DFT results

triclinic HgAlGaTe2Se2 (space group #1); GGA-PBEsol; average electron effective mass: 0.12 m_e
K3H2F (space group I4/mmm), neutral H vacancy, 30-atom cell; AM05; total magnetic moment per cell: 1 μ_B; maximum atom-resolved spin moment: 0.145 μ_B
monoclinic Ru2Co3 (space group #12), (100) slab, 7.2 Å thick film; HSE; DOS within ~0.2 eV of E_F: 0.365 states/eV per atom; spin polarisation in the vicinity of the Fermi level: -22.73 %; maximum atom-resolved spin moment: 2.210 μ_B
orthorhombic Sr2Rh4InAs3 (space group #21), Rh-site Au (site 2 of 3), 1 of 12 replaced; r²SCAN; substitutional energy: 1.21 eV